Crystal  Space group  System  Method  Work function φ [eV]
PtSi  -  (110) film, ca. 8 Å thick  DFT-PBEsol  4.85
tetragonal HfCoSi(1 0 0) surface  I4/mmm  9.2 Å thick  HISS  4.15
Cu4ZnAl  C2/m  (010) surface, 7.0 Å film  EV93  3.85
orthorhombic LaIrIn2(0 1 0) surface  Cmcm  15.3 Å thick  DFT-r2SCAN  3.13